[DFT-r2SCAN] rhombohedral B32 I1 Li8 Ti12 (space group No. 166): volume = 10 Å³/atom
[derived from HSE06, and from the study of doping limits (r²SCAN+rVV10, against HSE06's band edges)] triclinic Al4 Ca4 Pr1 Tb3 Te16 (space group No. 1): span between the two doping limits = 0.02 eV